Calculated properties

With DD-PBE0 on HSE06 geometries, we obtain for the Hᵢ-C_{Si} complex in c-elemental silicon (charge 0, spin 1/2, about C3v symmetry, nucleus: Si with 1 H at 2.14 Å and 3 Si at 2.31 Å, with the most spin) a net spin on the atom (in its Voronoi cell) of 0.405 electrons.